DFT results

With CCSD(T)//PBE0-D3(BJ), we obtain for the gas-phase reaction TiBr4 + H2S → TiBr3(SH) + HBr (remark: not checked against measurements) a reaction enthalpy at 298 K of 54.6 kJ/mol.
Calculations on tetrakis(dimethylamido)zirconium adsorbed on a full inhibitor layer of butanethiol (bound by BuSH → C4H9S* + ½ H2; 6.1 per nm²), less one molecule per cell, on bare Cu(111) slab (at a gas pressure of 10 Pa, in a 1.48 nm² simulation cell) with transition-state theory on r²SCAN+rVV10 (remark: not checked against measurements; with estimated vibrations) yield a log10 of the equilibrium fractional coverage by the intact molecule, ignoring reactions (250 °C) of -9.3.
Calculations on an In atom (bonded to 5 O; 3.21 Å from the defect) at interstitial H (charge +1; as a hydroxyl; nearest metals Ga at 2.5 Å, Ga at 2.5 Å, Zn at 2.6 Å, In at 2.9 Å and In at 3.2 Å) in reduced-density amorphous InGaZnO4 (ρ = 4.75 g cm⁻³) with HSE06 on r²SCAN geometries (remark: such values missed their lab check, which had only other elements; a learned potential made the glass; the structure isn't a minimum in HSE06) yield a quadrupole coupling C_Q of ¹¹⁵In of 137 MHz.
With r²SCAN+rVV10//rev-vdW-DF2, we obtain for an adlayer of CH on Co/Si-terminated CoSi2(110) (1.21 nm² cell) (remark: not checked against measurements; the surface itself rearranges) a mean formation energy per adsorbate (9.9 per nm², against CH4(g) and H2(g)) of 1.38 eV and a mean formation energy per adsorbate (12.4 per nm², against CH4(g) and H2(g)) of 1.76 eV.
With r²SCAN-D4//ωB97X-D3(BJ), we obtain for the reaction SnBr2I(g) → SnBrI(g) + Br(g) (remark: not checked against measurements) a bond dissociation energy at 0 K of 1.72 eV.
Calculations on atomic S adsorbed on α-quartz SiO2(0001) with 9.7 geminal silanols per nm² (coverage of 0.70 nm⁻²) with RPBE-D3//r²SCAN+rVV10 (remark: the same calculation in r2SCAN+rVV10 missed its lab check; at best metastable, as a reacted form is lower in r2SCAN+rVV10) yield an adsorption energy (negative if bound) of -0.36 eV.
Calculations on Al(CH3)* + H* → Al* + CH4* on Al/Co-terminated CoAl(110) with r²SCAN+rVV10//rev-vdW-DF2 (remark: the same calculation in rev-vdW-DF2 missed its lab check; a lower path, on which other bonds change too, may exist; the slab's lower magnetic state isn't used) yield an activation barrier from the separately adsorbed reactants of 2.15 eV.
Calculations on an O atom (neighbours Zn at 1.90 Å (which has 4 O), Ga at 1.97 Å (5 O), Zn at 2.02 Å (4 O), Zn at 2.24 Å (4 O)) in amorphous ternary oxide containing gallium and zinc in a mole ratio of 1 to 2 (defect-free quenched configuration #2) with r²SCAN ΔSCF (remark: not checked against measurements; a learned potential made the glass) yield a core-level O 1s binding-energy shift (relative to its element's mean in the defect-free film) of 0.22 eV.